First-principles data

compound  system  theory  remark  q(EF = E_VBM), Si [e]  stable defect charge at the n-type limit of the Si gap (EF = E_CBM) [e]
interstitial H near the interface of HfO2/SiO2 on Si(001) (model 2)  0.6 Å into the Si from interface 4, the lower (001) face of Si against SiO2, bonded to 1 O at charge +1, bonded to 1 Hf + 1 Si at charge -1  HISS  one site in one model; shallow levels aren't counted; its depth differs with its charge  1  -1
an O vacancy with added N near the interface of SiO2 on Si(001) (model 3)  0.4 Å into the amorphous SiO2 from interface 1  DFT-r2SCAN  one site in one model; shallow levels aren't counted; the defect moves or rebonds away from this site; its rebonding leaves an atom further out short of a bond  1  0.00
S_Si near the Si3N4/Si(001) interface  d_int = 3.3 Å (in Si, from interface #1)  TASK  one site in one model; shallow levels aren't counted  2  0.00
O vacancy near the Si4O5N2-on-Si(001) interface after F addition to the defect  within non-crystalline Si4O5N2, 1.5 Å from interface no. 1  TASK  one site in one model; shallow levels aren't counted; the passivant doesn't stay bonded at the defect  1  -1
silicon vacancy close to the Si(001)/Si2N2O interface  2.1 Å deep on the Si side of interface 2, 4 Si bonds at the site  HISS  one site in one model; shallow levels aren't counted  1  -1
silicon vacancy close to the Si(001)/Al2O3 interface  4.6 Å inside the Si from Si/Al2O3 interface 1 (top (001) face of Si), site with 4 bonds to Si  TASK  one site in one model; shallow levels aren't counted; the defect moves or rebonds away from this site; a nearby site is lower; a lower state of another sort isn't counted; includes a wider rearrangement of the stack  0.00  -2
Si vacancy containing 3 H atoms close to the interface between HfO2 and the underlying Si(001)  3.1 Å deep in Si, interface 1, top HfO2/Si(001) interface  HISS  one site in one model; shallow levels aren't counted  1  -1